Computed values

A 2D form of tin sulfide SnS₂ (isotropic in-plane strain of +4.5%) was studied in DFT (r2SCAN), where its electron effective mass equals 0.42 m_e.